Calculations on InZn₂LiSe₄ (No. 31) with G₀W₀@r2SCAN yield a calculated E_g,dir − E_g (G0W0, no excitonic effects) of 0.00 eV.